DFT-r2SCAN run on orthorhombic ordered Na0.5Li0.5CeS2 (Imma, orthorhombic) finished: electron mass (along a) = 0.87 m_e, electron mass (along b) = 0.89 m_e, electron mass (along c) = 0.90 m_e
DFT-r2SCAN run on rhombohedral CaC2O2N2 (R3c, rhombohedral) finished: electron mass (in the ab plane) = 13 m_e, electron mass (along c) = 1.3 m_e
DFT-r2SCAN run on hexagonal Ba3ZnSb2O9 (P63/mmc, hexagonal) finished: electron mass (in the ab plane) = 0.33 m_e, electron mass (along c) = 0.34 m_e
DFT-r2SCAN run on hexagonal SrGa2P2 (P63/mmc, hexagonal) finished: electron mass (in the ab plane) = 0.25 m_e, electron mass (along c) = 1.5 m_e